crystal; space group; theory; calculated smallest direct gap [eV]
O2SnZn; R3m; HSE06@PBE; 1.991